DFT results

[DD-RSH-CAM] monoclinic HfO2 in #14, Sr(Hf) center (remark: this charge state isn't settled): minimum Sr–O interatomic distance in charge state +2 = 2.29 Å, strontium displacement from the lattice site in the +2 charge state = 0.74 Å